Calculations on a (110) slab of Fe₂CoPd (space group No. 123) (film thickness 3.8 Å) with DFT-PBEsol yield a mean distance to the nearest neighbour of 2.374 Å, a distance between the film's outermost nuclei of 1.909 Å and a shortest distance between two atoms of 2.298 Å.

With PET-OMAD-S (machine-learned potential), we obtain for indium on the zinc site (InZn) in LiZnSb (space group No. 36) (on 1 of 8 sublattice sites) a substitution energy of 0.48 eV.

With PBE+D3(BJ), we obtain for α-MgCl2 (space group R-3m) a hole mass (harmonic mean over directions) of 1.234 m_e.

With PET-MAD-S 1.6+D3(BJ) (machine-learned potential), we obtain for ordered BiSBr₀.₇₅Cl₀.₂₅ (space group No. 6) a volume of 27.1 Å³ per atom.